the reaction cyclo[C(CHCH3)CHCHCHCH]* → cyclo[C(CHCH2)CHCHCHCH]* + H* on Mo(110) by rev-vdW-DF2 (remark: this method missed its lab check) => activation energy from the adsorbed reactant 0.33 eV, Ea,app (from the gas-phase reactant) -3.38 eV